Relaxed structures from a DFT study of V at the Σ5 (310)[001] symmetric tilt grain boundary in bcc Mo

They can include metastable forms and reference structures, such as a clean host or a free molecule. Learned potentials proposed many of the starting structures, and made any amorphous part.

A periodic cell (Mo129V), relaxed in r2SCAN with the first 15 atoms held:
130
Lattice="7.8769 4.9818 0 -7.8769 4.9818 0 0 0 26.3914" pbc="T T T"
Mo -4.726 4.444 0
Mo -1.575 4.444 0
Mo 1.575 4.444 0
Mo 4.726 4.444 0
Mo 0 9.426 0
Mo -1.998 1.502 1.194
Mo 1.153 1.502 1.194
Mo -3.573 6.484 1.194
Mo -0.422 6.484 1.194
Mo 2.728 6.484 1.194
Mo -1.153 1.502 25.198
Mo 1.998 1.502 25.198
Mo -2.728 6.484 25.198
Mo 0.422 6.484 25.198
Mo 3.573 6.484 25.198
Mo -3.471 3.498 2.116
Mo -0.32 3.498 2.116
Mo 2.831 3.498 2.116
Mo -1.895 8.48 2.116
Mo 1.256 8.48 2.116
Mo -0.338 0.487 3.113
Mo -5.064 5.469 3.114
Mo -1.913 5.469 3.113
Mo 1.238 5.469 3.114
Mo 4.389 5.469 3.114
Mo -1.905 2.496 4.121
Mo 1.246 2.496 4.121
Mo -3.48 7.478 4.12
Mo -0.33 7.479 4.12
Mo 2.821 7.478 4.12
Mo -6.632 4.481 5.106
Mo -3.481 4.481 5.107
Mo -0.33 4.481 5.105
Mo 2.821 4.481 5.106
Mo 5.972 4.481 5.106
Mo -0.332 1.488 6.098
Mo -5.059 6.47 6.1
Mo -1.907 6.471 6.097
Mo 1.244 6.472 6.098
Mo 4.396 6.469 6.1
Mo -5.059 3.488 7.106
Mo -1.907 3.489 7.107
Mo 1.244 3.489 7.106
Mo 4.396 3.488 7.106
Mo -0.332 8.473 7.115
Mo -6.638 5.475 8.108
Mo -3.478 5.483 8.102
Mo -0.329 5.48 8.1
Mo 2.822 5.481 8.1
Mo 5.981 5.476 8.106
Mo -3.48 2.483 9.08
Mo -0.331 2.471 9.084
Mo 2.82 2.484 9.082
Mo -1.899 7.474 9.081
Mo 1.238 7.475 9.083
Mo -5.075 4.494 10.082
Mo -1.914 4.494 10.087
Mo 1.238 4.493 10.085
Mo 4.403 4.492 10.085
V -0.337 9.478 10.077
Mo -1.882 1.472 11.075
Mo 1.248 1.473 11.077
Mo -3.468 6.467 11.087
Mo -0.322 6.478 11.079
Mo 2.832 6.465 11.084
Mo -3.572 3.476 11.995
Mo -0.421 3.478 11.998
Mo 2.728 3.475 11.998
Mo -1.977 8.471 11.983
Mo 1.14 8.476 11.98
Mo -0.007 0.528 13.177
Mo -4.729 5.51 13.19
Mo -1.579 5.514 13.191
Mo 1.571 5.514 13.184
Mo 4.73 5.512 13.185
Mo -2.728 3.471 14.383
Mo 0.425 3.473 14.384
Mo 3.576 3.47 14.38
Mo -1.153 8.449 14.378
Mo 1.993 8.45 14.374
Mo -1.258 1.476 15.299
Mo 1.893 1.475 15.301
Mo -2.832 6.456 15.304
Mo 0.318 6.457 15.303
Mo 3.468 6.458 15.299
Mo -4.393 4.486 16.297
Mo -1.24 4.487 16.301
Mo 1.912 4.488 16.299
Mo 5.063 4.488 16.299
Mo 0.335 9.469 16.295
Mo -2.822 2.479 17.305
Mo 0.329 2.479 17.306
Mo 3.48 2.479 17.306
Mo -1.247 7.462 17.307
Mo 1.904 7.462 17.306
Mo -5.971 5.477 18.292
Mo -2.821 5.476 18.293
Mo 0.33 5.477 18.293
Mo 3.482 5.477 18.291
Mo 6.632 5.477 18.291
Mo -4.397 3.486 19.284
Mo -1.246 3.486 19.285
Mo 1.905 3.486 19.284
Mo 5.055 3.486 19.285
Mo 0.329 8.469 19.283
Mo 0.33 1.487 20.294
Mo -4.397 6.469 20.294
Mo -1.246 6.469 20.294
Mo 1.905 6.469 20.294
Mo 5.056 6.469 20.294
Mo -5.97 4.479 21.287
Mo -2.819 4.479 21.288
Mo 0.332 4.479 21.288
Mo 3.482 4.479 21.287
Mo 6.633 4.479 21.287
Mo -1.245 2.495 22.272
Mo 1.906 2.495 22.272
Mo -2.82 7.477 22.273
Mo 0.331 7.477 22.272
Mo 3.482 7.477 22.272
Mo 0.337 0.486 23.279
Mo -4.389 5.468 23.279
Mo -1.239 5.468 23.279
Mo 1.912 5.469 23.279
Mo 5.063 5.469 23.279
Mo -2.832 3.498 24.279
Mo 0.319 3.498 24.279
Mo 3.47 3.498 24.279
Mo -1.257 8.48 24.278
Mo 1.894 8.479 24.279

A periodic cell (Mo129V), relaxed in r2SCAN with the first 15 atoms held:
130
Lattice="7.8769 4.9818 0 -7.8769 4.9818 0 0 0 26.3914" pbc="T T T"
Mo -4.726 4.444 0
Mo -1.575 4.444 0
Mo 1.575 4.444 0
Mo 4.726 4.444 0
Mo 0 9.426 0
Mo -1.998 1.502 1.194
Mo 1.153 1.502 1.194
Mo -3.573 6.484 1.194
Mo -0.422 6.484 1.194
Mo 2.728 6.484 1.194
Mo -1.153 1.502 25.198
Mo 1.998 1.502 25.198
Mo -2.728 6.484 25.198
Mo 0.422 6.484 25.198
Mo 3.573 6.484 25.198
Mo -3.47 3.499 2.116
Mo -0.319 3.499 2.117
Mo 2.831 3.5 2.117
Mo -1.895 8.481 2.117
Mo 1.256 8.482 2.117
Mo -0.337 0.489 3.115
Mo -5.064 5.471 3.113
Mo -1.913 5.471 3.114
Mo 1.238 5.472 3.114
Mo 4.389 5.471 3.114
Mo -1.905 2.5 4.121
Mo 1.246 2.5 4.121
Mo -3.48 7.481 4.122
Mo -0.33 7.481 4.121
Mo 2.821 7.481 4.122
Mo -6.632 4.485 5.108
Mo -3.481 4.485 5.106
Mo -0.329 4.486 5.107
Mo 2.823 4.485 5.108
Mo 5.973 4.485 5.107
Mo -0.331 1.494 6.1
Mo -5.057 6.475 6.099
Mo -1.907 6.477 6.1
Mo 1.243 6.475 6.098
Mo 4.394 6.475 6.1
Mo -5.057 3.494 7.112
Mo -1.907 3.495 7.108
Mo 1.245 3.494 7.11
Mo 4.395 3.494 7.11
Mo -0.331 8.475 7.106
Mo -6.632 5.484 8.107
Mo -3.48 5.487 8.104
Mo -0.329 5.488 8.105
Mo 2.825 5.484 8.108
Mo 5.973 5.487 8.103
Mo -3.48 2.489 9.085
Mo -0.33 2.492 9.085
Mo 2.822 2.489 9.086
Mo -1.906 7.477 9.099
Mo 1.245 7.469 9.085
Mo -5.057 4.505 10.093
Mo -1.912 4.501 10.093
Mo 1.237 4.503 10.092
Mo 4.4 4.493 10.105
Mo -0.342 9.48 10.089
Mo -1.892 1.479 11.096
Mo 1.257 1.49 11.089
Mo -3.462 6.485 11.1
Mo -0.331 6.487 11.102
Mo 2.833 6.47 11.095
Mo -3.571 3.48 12.003
Mo -0.421 3.486 12.002
Mo 2.74 3.481 12.001
V -2 8.474 11.985
Mo 1.142 8.47 11.998
Mo -0.014 0.519 13.18
Mo -4.731 5.511 13.196
Mo -1.585 5.516 13.189
Mo 1.572 5.505 13.197
Mo 4.739 5.458 13.185
Mo -1.159 8.44 14.336
Mo -2.725 3.46 14.384
Mo 0.425 3.46 14.384
Mo 3.579 3.451 14.38
Mo 2 8.444 14.382
Mo -1.26 1.463 15.299
Mo 1.89 1.463 15.307
Mo -2.833 6.447 15.304
Mo 0.315 6.449 15.297
Mo 3.472 6.447 15.289
Mo -4.394 4.477 16.299
Mo -1.24 4.478 16.299
Mo 1.91 4.482 16.298
Mo 5.06 4.477 16.294
Mo 0.326 9.457 16.287
Mo -2.825 2.47 17.304
Mo 0.327 2.47 17.306
Mo 3.478 2.471 17.308
Mo -1.248 7.456 17.297
Mo 1.902 7.454 17.303
Mo -5.974 5.468 18.291
Mo -2.821 5.469 18.292
Mo 0.329 5.47 18.291
Mo 3.48 5.47 18.287
Mo 6.63 5.469 18.289
Mo -4.398 3.48 19.283
Mo -1.247 3.48 19.283
Mo 1.904 3.48 19.283
Mo 5.055 3.48 19.282
Mo 0.328 8.462 19.28
Mo 0.328 1.482 20.293
Mo -4.398 6.464 20.294
Mo -1.247 6.465 20.291
Mo 1.904 6.464 20.292
Mo 5.054 6.463 20.293
Mo -5.971 4.475 21.286
Mo -2.82 4.475 21.287
Mo 0.331 4.475 21.287
Mo 3.481 4.475 21.286
Mo 6.632 4.475 21.286
Mo -1.245 2.491 22.271
Mo 1.906 2.492 22.271
Mo -2.82 7.473 22.271
Mo 0.331 7.474 22.27
Mo 3.481 7.473 22.271
Mo 0.337 0.484 23.278
Mo -4.389 5.466 23.279
Mo -1.239 5.466 23.278
Mo 1.912 5.466 23.278
Mo 5.063 5.466 23.278
Mo -2.832 3.497 24.278
Mo 0.319 3.496 24.278
Mo 3.47 3.497 24.278
Mo -1.256 8.478 24.278
Mo 1.894 8.478 24.278

A periodic cell (Mo129V), relaxed in r2SCAN with the first 15 atoms held:
130
Lattice="7.8769 4.9818 0 -7.8769 4.9818 0 0 0 26.3914" pbc="T T T"
Mo -4.726 4.444 0
Mo -1.575 4.444 0
Mo 1.575 4.444 0
Mo 4.726 4.444 0
Mo 0 9.426 0
Mo -1.998 1.502 1.194
Mo 1.153 1.502 1.194
Mo -3.573 6.484 1.194
Mo -0.422 6.484 1.194
Mo 2.728 6.484 1.194
Mo -1.153 1.502 25.198
Mo 1.998 1.502 25.198
Mo -2.728 6.484 25.198
Mo 0.422 6.484 25.198
Mo 3.573 6.484 25.198
Mo -3.472 3.497 2.114
Mo -0.321 3.497 2.115
Mo 2.83 3.497 2.116
Mo -1.896 8.479 2.116
Mo 1.255 8.479 2.115
Mo -0.339 0.486 3.114
Mo -5.065 5.467 3.112
Mo -1.915 5.468 3.113
Mo 1.236 5.468 3.114
Mo 4.387 5.468 3.114
Mo -1.907 2.494 4.12
Mo 1.245 2.494 4.121
Mo -3.483 7.476 4.12
Mo -0.333 7.476 4.121
Mo 2.818 7.477 4.12
Mo -6.634 4.478 5.104
Mo -3.483 4.479 5.102
Mo -0.333 4.479 5.104
Mo 2.818 4.479 5.106
Mo 5.969 4.479 5.106
Mo -0.335 1.486 6.1
Mo -5.061 6.468 6.096
Mo -1.91 6.468 6.097
Mo 1.241 6.468 6.099
Mo 4.391 6.468 6.098
Mo -5.061 3.486 7.107
Mo -1.909 3.486 7.107
Mo 1.242 3.485 7.11
Mo 4.391 3.485 7.106
Mo -0.336 8.466 7.11
Mo -6.634 5.475 8.1
Mo -3.483 5.478 8.102
Mo -0.332 5.475 8.102
Mo 2.819 5.477 8.104
Mo 5.969 5.476 8.102
Mo -3.484 2.478 9.085
Mo -0.336 2.481 9.085
Mo 2.823 2.475 9.086
Mo -1.916 7.456 9.088
Mo 1.243 7.462 9.084
Mo -5.057 4.499 10.089
Mo -1.924 4.497 10.088
Mo 1.237 4.489 10.092
Mo 4.384 4.475 10.092
Mo -0.342 9.467 10.093
V -3.475 6.455 11.049
Mo -1.894 1.473 11.09
Mo 1.271 1.477 11.083
Mo -0.338 6.458 11.088
Mo 2.83 6.461 11.091
Mo -3.566 3.496 11.998
Mo -0.421 3.472 12.001
Mo 2.739 3.455 11.999
Mo -2.022 8.421 12.001
Mo 1.151 8.455 12.005
Mo -0.006 0.527 13.186
Mo -4.713 5.538 13.158
Mo -1.584 5.506 13.184
Mo 1.576 5.505 13.193
Mo 4.724 5.502 13.191
Mo -2.726 3.47 14.386
Mo 0.424 3.472 14.386
Mo 3.573 3.475 14.39
Mo -1.151 8.452 14.383
Mo 2.009 8.466 14.377
Mo -1.255 1.476 15.304
Mo 1.901 1.481 15.297
Mo -2.828 6.462 15.297
Mo 0.324 6.462 15.3
Mo 3.472 6.463 15.297
Mo -4.387 4.493 16.298
Mo -1.237 4.491 16.301
Mo 1.913 4.492 16.303
Mo 5.066 4.49 16.303
Mo 0.341 9.473 16.297
Mo -2.819 2.481 17.308
Mo 0.332 2.481 17.307
Mo 3.482 2.482 17.307
Mo -1.243 7.464 17.307
Mo 1.908 7.465 17.305
Mo -5.968 5.479 18.291
Mo -2.818 5.479 18.292
Mo 0.333 5.479 18.292
Mo 3.484 5.48 18.292
Mo 6.635 5.479 18.293
Mo -4.394 3.489 19.285
Mo -1.243 3.488 19.285
Mo 1.907 3.488 19.285
Mo 5.058 3.488 19.285
Mo 0.332 8.47 19.284
Mo 0.332 1.489 20.294
Mo -4.394 6.471 20.295
Mo -1.244 6.471 20.294
Mo 1.907 6.471 20.294
Mo 5.058 6.471 20.295
Mo -5.968 4.48 21.287
Mo -2.817 4.48 21.288
Mo 0.333 4.48 21.288
Mo 3.484 4.481 21.288
Mo 6.635 4.48 21.288
Mo -1.243 2.496 22.273
Mo 1.908 2.496 22.273
Mo -2.818 7.478 22.273
Mo 0.332 7.478 22.272
Mo 3.483 7.478 22.273
Mo 0.338 0.487 23.279
Mo -4.388 5.469 23.279
Mo -1.238 5.469 23.279
Mo 1.913 5.469 23.279
Mo 5.064 5.469 23.279
Mo -2.831 3.498 24.279
Mo 0.32 3.498 24.279
Mo 3.47 3.498 24.279
Mo -1.256 8.48 24.279
Mo 1.895 8.48 24.278

A periodic cell (Mo129V), relaxed in r2SCAN with the first 15 atoms held:
130
Lattice="7.8769 4.9818 0 -7.8769 4.9818 0 0 0 26.3914" pbc="T T T"
Mo -4.726 4.444 0
Mo -1.575 4.444 0
Mo 1.575 4.444 0
Mo 4.726 4.444 0
Mo 0 9.426 0
Mo -1.998 1.502 1.194
Mo 1.153 1.502 1.194
Mo -3.573 6.484 1.194
Mo -0.422 6.484 1.194
Mo 2.728 6.484 1.194
Mo -1.153 1.502 25.198
Mo 1.998 1.502 25.198
Mo -2.728 6.484 25.198
Mo 0.422 6.484 25.198
Mo 3.573 6.484 25.198
Mo -3.473 3.498 2.116
Mo -0.322 3.498 2.116
Mo 2.828 3.498 2.116
Mo -1.898 8.479 2.116
Mo 1.253 8.48 2.116
Mo -0.341 0.486 3.113
Mo -5.067 5.469 3.113
Mo -1.916 5.468 3.114
Mo 1.234 5.468 3.114
Mo 4.385 5.468 3.113
Mo -1.91 2.495 4.12
Mo 1.241 2.495 4.12
Mo -3.486 7.477 4.121
Mo -0.335 7.477 4.121
Mo 2.816 7.477 4.12
Mo -6.637 4.48 5.105
Mo -3.486 4.48 5.105
Mo -0.335 4.48 5.107
Mo 2.815 4.48 5.105
Mo 5.966 4.48 5.105
Mo -0.339 1.487 6.098
Mo -5.065 6.47 6.099
Mo -1.914 6.469 6.099
Mo 1.235 6.469 6.099
Mo 4.386 6.469 6.098
Mo -5.066 3.486 7.108
Mo -1.915 3.487 7.108
Mo 1.235 3.487 7.108
Mo 4.386 3.487 7.109
Mo -0.34 8.468 7.109
Mo -6.641 5.477 8.102
Mo -3.489 5.477 8.101
Mo -0.339 5.479 8.107
Mo 2.812 5.477 8.104
Mo 5.963 5.477 8.101
Mo -3.491 2.479 9.084
Mo -0.339 2.48 9.086
Mo 2.812 2.48 9.087
Mo -1.914 7.461 9.087
Mo 1.233 7.46 9.089
Mo -5.075 4.487 10.089
Mo -1.924 4.492 10.098
Mo 1.225 4.492 10.095
Mo 4.379 4.49 10.091
Mo -0.348 9.468 10.094
Mo -1.903 1.476 11.089
Mo 1.244 1.479 11.087
Mo -3.478 6.458 11.09
Mo -0.336 6.454 11.12
Mo 2.825 6.461 11.092
Mo -3.572 3.478 12.008
Mo -0.44 3.488 12.017
Mo 2.714 3.474 12.007
Mo -2.009 8.444 12.009
Mo 1.144 8.453 12.01
Mo 0 0.528 13.195
Mo -4.72 5.504 13.191
V -1.575 5.457 13.195
Mo 1.571 5.504 13.2
Mo 4.728 5.51 13.195
Mo -2.709 3.485 14.377
Mo 0.422 3.475 14.386
Mo 3.583 3.467 14.384
Mo -1.14 8.441 14.384
Mo 2.014 8.453 14.387
Mo -1.246 1.475 15.304
Mo 1.903 1.478 15.302
Mo -2.813 6.453 15.273
Mo 0.329 6.457 15.303
Mo 3.484 6.46 15.306
Mo -4.378 4.493 16.298
Mo -1.229 4.493 16.295
Mo 1.922 4.489 16.303
Mo 5.072 4.487 16.299
Mo 0.346 9.473 16.301
Mo -2.811 2.481 17.306
Mo 0.341 2.48 17.308
Mo 3.493 2.479 17.303
Mo -1.236 7.462 17.305
Mo 1.915 7.463 17.305
Mo -5.961 5.478 18.291
Mo -2.811 5.479 18.288
Mo 0.34 5.478 18.293
Mo 3.491 5.478 18.293
Mo 6.641 5.478 18.294
Mo -4.387 3.487 19.284
Mo -1.237 3.488 19.284
Mo 1.914 3.487 19.285
Mo 5.065 3.486 19.283
Mo 0.338 8.469 19.283
Mo 0.337 1.488 20.294
Mo -4.389 6.47 20.293
Mo -1.239 6.469 20.293
Mo 1.912 6.47 20.293
Mo 5.063 6.469 20.294
Mo -5.964 4.48 21.287
Mo -2.813 4.48 21.286
Mo 0.337 4.479 21.287
Mo 3.488 4.48 21.287
Mo 6.639 4.479 21.288
Mo -1.24 2.495 22.272
Mo 1.911 2.495 22.272
Mo -2.815 7.477 22.272
Mo 0.336 7.477 22.271
Mo 3.487 7.477 22.272
Mo 0.34 0.487 23.279
Mo -4.386 5.469 23.278
Mo -1.236 5.468 23.278
Mo 1.915 5.469 23.279
Mo 5.066 5.469 23.279
Mo -2.83 3.498 24.278
Mo 0.321 3.498 24.278
Mo 3.472 3.498 24.278
Mo -1.254 8.48 24.278
Mo 1.897 8.479 24.278

A periodic cell (Mo130V), relaxed in r2SCAN with the first 15 atoms held:
131
Lattice="7.8769 4.9818 0 -7.8769 4.9818 0 0 0 26.3914" pbc="T T T"
Mo -4.726 4.444 0
Mo -1.575 4.444 0
Mo 1.575 4.444 0
Mo 4.726 4.444 0
Mo 0 9.426 0
Mo -1.998 1.502 1.194
Mo 1.153 1.502 1.194
Mo -3.573 6.484 1.194
Mo -0.422 6.484 1.194
Mo 2.728 6.484 1.194
Mo -1.153 1.502 25.198
Mo 1.998 1.502 25.198
Mo -2.728 6.484 25.198
Mo 0.422 6.484 25.198
Mo 3.573 6.484 25.198
Mo -3.49 3.492 2.102
Mo -0.34 3.493 2.1
Mo 2.812 3.493 2.099
Mo -1.914 8.474 2.1
Mo 1.236 8.475 2.098
Mo -0.372 0.481 3.092
Mo -5.098 5.462 3.091
Mo -1.945 5.463 3.093
Mo 1.205 5.463 3.095
Mo 4.355 5.462 3.094
Mo -1.956 2.49 4.098
Mo 1.195 2.488 4.095
Mo -3.53 7.47 4.099
Mo -0.38 7.471 4.099
Mo 2.771 7.47 4.098
Mo -6.694 4.469 5.067
Mo -3.542 4.471 5.073
Mo -0.39 4.472 5.072
Mo 2.763 4.476 5.076
Mo 5.908 4.474 5.076
Mo -0.408 1.479 6.061
Mo -5.129 6.462 6.058
Mo -1.981 6.463 6.059
Mo 1.17 6.463 6.066
Mo 4.321 6.46 6.07
Mo -5.149 3.475 7.069
Mo -2.005 3.484 7.068
Mo 1.157 3.481 7.06
Mo 4.311 3.477 7.074
Mo -0.422 8.453 7.071
Mo -6.741 5.454 8.018
Mo -3.583 5.458 8.046
Mo -0.426 5.458 8.049
Mo 2.728 5.47 8.067
Mo 5.862 5.471 8.058
Mo -0.463 2.485 9.016
Mo 2.715 2.48 9.005
Mo -2.012 7.451 9.027
Mo 1.136 7.451 9.041
Mo -3.597 2.474 9.054
Mo -5.229 4.452 10.04
Mo 1.156 4.48 10.036
Mo -0.495 9.423 10.048
Mo -2.042 4.474 10.066
Mo 4.288 4.465 10.073
Mo 1.013 1.515 10.838
Mo -2.05 1.502 11.021
Mo -3.626 6.407 10.966
Mo -0.396 6.409 10.993
Mo 2.733 6.457 11.056
Mo 2.688 3.42 12.008
Mo -3.786 3.53 12.04
Mo -0.473 3.514 11.978
Mo -2.153 8.34 12.046
Mo 0.934 8.383 12.036
V -5.809 5.639 12.759
Mo -0.372 0.655 13.091
Mo 1.668 5.51 13.229
Mo 4.689 5.518 13.177
Mo -1.19 5.621 13.307
Mo -3.715 5.868 13.528
Mo -2.536 3.436 14.357
Mo 0.567 3.391 14.36
Mo 3.62 3.513 14.435
Mo -1.104 8.501 14.426
Mo 2.216 8.542 14.358
Mo 3.574 6.503 15.34
Mo -1.174 1.472 15.405
Mo 2.05 1.476 15.375
Mo 0.474 6.513 15.359
Mo -2.58 6.542 15.585
Mo -4.224 4.503 16.342
Mo -1.087 4.476 16.347
Mo 2.007 4.508 16.337
Mo 0.474 9.496 16.312
Mo 5.154 4.523 16.371
Mo 2.024 7.495 17.337
Mo -2.714 2.507 17.353
Mo 0.436 2.499 17.358
Mo 3.584 2.514 17.384
Mo -1.104 7.503 17.39
Mo -5.868 5.496 18.334
Mo 0.44 5.498 18.337
Mo 3.576 5.503 18.331
Mo 6.732 5.49 18.345
Mo -2.711 5.485 18.381
Mo -4.305 3.505 19.32
Mo -1.155 3.498 19.323
Mo 1.987 3.503 19.324
Mo 5.144 3.509 19.338
Mo 0.43 8.494 19.323
Mo 0.404 1.503 20.331
Mo -4.326 6.486 20.335
Mo -1.169 6.483 20.336
Mo 1.979 6.483 20.324
Mo 5.129 6.486 20.327
Mo -5.908 4.49 21.316
Mo -2.758 4.486 21.328
Mo 0.394 4.49 21.316
Mo 3.541 4.494 21.318
Mo 6.693 4.491 21.321
Mo -1.195 2.503 22.295
Mo 1.955 2.504 22.295
Mo -2.771 7.485 22.299
Mo 0.382 7.486 22.295
Mo 3.531 7.487 22.295
Mo 0.369 0.491 23.297
Mo -4.356 5.474 23.299
Mo -1.205 5.473 23.302
Mo 1.945 5.474 23.296
Mo 5.096 5.474 23.296
Mo -2.814 3.497 24.297
Mo 0.337 3.497 24.293
Mo 3.489 3.5 24.291
Mo -1.237 8.481 24.293
Mo 1.913 8.481 24.291

A periodic cell (Mo130V), relaxed in r2SCAN with the first 15 atoms held:
131
Lattice="7.8769 4.9818 0 -7.8769 4.9818 0 0 0 26.3914" pbc="T T T"
Mo -4.726 4.444 0
Mo -1.575 4.444 0
Mo 1.575 4.444 0
Mo 4.726 4.444 0
Mo 0 9.426 0
Mo -1.998 1.502 1.194
Mo 1.153 1.502 1.194
Mo -3.573 6.484 1.194
Mo -0.422 6.484 1.194
Mo 2.728 6.484 1.194
Mo -1.153 1.502 25.198
Mo 1.998 1.502 25.198
Mo -2.728 6.484 25.198
Mo 0.422 6.484 25.198
Mo 3.573 6.484 25.198
Mo -3.458 3.492 2.1
Mo -0.308 3.491 2.1
Mo 2.841 3.49 2.099
Mo -1.883 8.473 2.097
Mo 1.268 8.472 2.099
Mo -0.322 0.479 3.094
Mo -5.05 5.459 3.095
Mo -1.898 5.458 3.095
Mo 1.252 5.457 3.095
Mo 4.402 5.459 3.094
Mo -1.882 2.483 4.097
Mo 1.268 2.487 4.102
Mo -3.458 7.463 4.091
Mo -0.305 7.465 4.098
Mo 2.843 7.466 4.097
Mo -6.602 4.463 5.076
Mo -3.451 4.463 5.078
Mo -0.299 4.466 5.082
Mo 2.85 4.464 5.078
Mo 6.004 4.463 5.072
Mo -0.291 1.472 6.069
Mo -5.02 6.449 6.068
Mo -1.868 6.449 6.066
Mo 1.277 6.45 6.07
Mo 4.429 6.455 6.062
Mo 4.442 3.459 7.043
Mo -5.021 3.462 7.069
Mo -1.866 3.465 7.069
Mo 1.284 3.469 7.087
Mo -0.285 8.439 7.068
Mo 6.033 5.463 8.028
Mo -6.578 5.449 8.052
Mo -0.279 5.443 8.082
Mo -3.429 5.453 8.051
Mo 2.853 5.453 8.06
Mo -3.445 2.468 9.035
Mo 2.886 2.457 9.026
Mo -1.831 7.426 9.037
Mo -0.287 2.468 9.061
Mo 1.295 7.419 9.061
Mo 4.521 4.51 9.916
Mo -5.004 4.432 10.041
Mo -1.884 4.454 10.036
Mo -0.274 9.417 10.035
Mo 1.29 4.411 10.132
Mo 1.312 1.393 10.95
Mo -1.855 1.428 11.027
Mo -3.376 6.381 11.018
Mo 2.87 6.423 11.048
Mo -0.246 6.399 11.073
Mo 3.248 3.587 11.765
Mo -3.581 3.411 12.014
Mo -0.641 3.489 12.046
Mo -1.852 8.434 11.969
Mo 1.185 8.454 11.995
V 1.548 2.723 12.971
Mo -4.689 5.53 13.183
Mo 1.588 5.527 13.196
Mo -1.601 5.623 13.246
Mo 4.793 5.577 13.23
Mo 0.021 0.565 13.274
Mo -2.836 3.545 14.441
Mo -1.208 8.498 14.405
Mo 1.941 8.5 14.418
Mo 3.455 3.546 14.474
Mo 0.154 3.611 14.594
Mo -2.906 6.527 15.344
Mo 0.279 6.528 15.336
Mo 3.425 6.51 15.319
Mo -1.331 1.504 15.351
Mo 1.833 1.488 15.42
Mo 5.003 4.525 16.338
Mo 0.275 9.508 16.347
Mo -4.45 4.53 16.353
Mo 1.86 4.542 16.376
Mo -1.326 4.557 16.393
Mo -1.297 7.506 17.348
Mo 1.856 7.501 17.343
Mo -2.88 2.516 17.354
Mo 0.277 2.515 17.377
Mo 3.431 2.519 17.361
Mo -2.876 5.52 18.343
Mo 0.285 5.52 18.338
Mo 3.438 5.514 18.326
Mo 6.58 5.513 18.329
Mo -6.022 5.506 18.351
Mo -4.439 3.514 19.32
Mo -1.291 3.519 19.336
Mo 1.864 3.518 19.329
Mo 5.016 3.522 19.322
Mo 0.289 8.499 19.322
Mo 0.291 1.512 20.331
Mo -4.436 6.496 20.33
Mo -1.281 6.499 20.327
Mo 1.869 6.498 20.326
Mo 5.017 6.498 20.327
Mo -6 4.498 21.319
Mo -2.85 4.502 21.316
Mo 0.301 4.501 21.317
Mo 3.453 4.501 21.313
Mo 6.603 4.501 21.313
Mo -1.27 2.512 22.3
Mo 1.88 2.512 22.298
Mo -2.845 7.495 22.296
Mo 0.307 7.494 22.295
Mo 3.456 7.494 22.295
Mo 0.32 0.497 23.296
Mo -4.405 5.479 23.297
Mo -1.254 5.48 23.295
Mo 1.896 5.479 23.296
Mo 5.048 5.479 23.295
Mo -2.846 3.503 24.293
Mo 0.305 3.504 24.294
Mo 3.456 3.503 24.294
Mo -1.271 8.486 24.292
Mo 1.88 8.485 24.297
